Simulation summary

PET-OMAD-S (machine-learned potential) run on Hf4Al2SiGe3 (Cm, no. 8) finished: shear modulus (Hill average) = 64.64 GPa, Young's modulus (Hill average) = 165.0 GPa, highest zone-centre vibration of the computed cell = 410.2 cm⁻¹, energy of mixing from Hf2AlSi2 and Hf2AlGe2 in the Immm structure = 3.111 meV/atom, Poisson's ratio (Hill average) = 0.276, longitudinal speed of sound in a polycrystal = 4.616 km/s
PET-OMAD-S (machine-learned potential) run on HgZn3S3Se (P3m1, no. 156) finished: shear modulus (Hill average) = 26.07 GPa, Young's modulus (Hill average) = 69.21 GPa, elastic constant C11 = 100.2 GPa, elastic constant C12 = 51.05 GPa, elastic constant C13 = 43.86 GPa, elastic constant C33 = 126.2 GPa
DFT-PBEsol run on K2Pd2PtTe4 (C2/m, no. 12) finished: shear modulus (Hill average) = 5.33 GPa, Young's modulus (Hill average) = 14.55 GPa, highest zone-centre vibration of the computed cell = 218.9 cm⁻¹, Poisson's ratio (Hill average) = 0.365, longitudinal speed of sound in a polycrystal = 2.001 km/s, transverse speed of sound in a polycrystal = 0.923 km/s
PET-MAD-S 1.6 (machine-learned potential) run on KNa2Au3P2 (R-3m, no. 166) finished: shear modulus (Hill average) = 9.94 GPa, Young's modulus (Hill average) = 27.07 GPa, elastic constant C11 = 39.41 GPa, elastic constant C12 = 27.74 GPa, elastic constant C13 = 24.45 GPa, elastic constant C33 = 66.29 GPa
rigid-ion Morse (force field) run on ZrGeO4 (I41/amd) finished: shear modulus (Hill average) = 73.36 GPa, Young's modulus (Hill average) = 199.2 GPa, elastic constant C11 = 426.8 GPa, elastic constant C12 = 164.8 GPa, elastic constant C13 = 132.4 GPa, elastic constant C33 = 394.1 GPa
PET-OMat-S (machine-learned potential) run on InGa2BP3Sb (Amm2, no. 38) finished: shear modulus (Hill average) = 42.49 GPa, Young's modulus (Hill average) = 106.0 GPa, highest zone-centre vibration of the computed cell = 594.7 cm⁻¹, energy of mixing from In3BP3Sb and Ga3BP3Sb in the Amm2 structure = 1.419 meV/atom, Poisson's ratio (Hill average) = 0.247, Vickers hardness (empirical estimate) = 6.416 GPa
PET-MAD-S 1.6 (machine-learned potential) run on Ca2HgNSb (P4/mmm) finished: shear modulus (Hill average) = 37.64 GPa, Young's modulus (Hill average) = 94.28 GPa, elastic constant C11 = 110.0 GPa, elastic constant C12 = 28.87 GPa, elastic constant C13 = 45.13 GPa, elastic constant C33 = 115.5 GPa
PET-MAD-S 1.6 (machine-learned potential) run on K2SrMgP2 (P-4m2, no. 115) finished: shear modulus (Hill average) = 14.27 GPa, Young's modulus (Hill average) = 36.48 GPa, elastic constant C11 = 53.21 GPa, elastic constant C12 = 14.84 GPa, elastic constant C13 = 17.24 GPa, elastic constant C33 = 42.69 GPa
PET-OMAD-S (machine-learned potential) run on Mg2SrO3 (P-3m1, no. 164) finished: shear modulus (Hill average) = 80.98 GPa, Young's modulus (Hill average) = 199.9 GPa, elastic constant C11 = 224.1 GPa, elastic constant C12 = 88.70 GPa, elastic constant C13 = 51.18 GPa, elastic constant C33 = 298.9 GPa
Stillinger-Weber (force field) run on Hg4STe3 (R3m, no. 160) finished: shear modulus (Hill average) = 15.88 GPa, Young's modulus (Hill average) = 42.87 GPa, elastic constant C11 = 71.09 GPa, elastic constant C12 = 37.57 GPa, elastic constant C13 = 34.11 GPa, elastic constant C33 = 73.28 GPa
PET-OMat-S (machine-learned potential) run on Ca3FeCu2O6 (C2/m, no. 12) finished: shear modulus (Hill average) = 60.60 GPa, Young's modulus (Hill average) = 154.1 GPa, highest zone-centre vibration of the computed cell = 581.0 cm⁻¹, energy of mixing from CaCuO2 and CaFeO2 in the P4/mmm structure = -2.497 meV/atom, Poisson's ratio (Hill average) = 0.271, longitudinal speed of sound in a polycrystal = 6.529 km/s
DFT-PBEsol run on BeSe (P63/mmc) finished: shear modulus (Hill average) = 31.24 GPa, Young's modulus (Hill average) = 84.52 GPa, elastic constant C11 = 160.1 GPa, elastic constant C12 = 79.32 GPa, elastic constant C13 = 46.63 GPa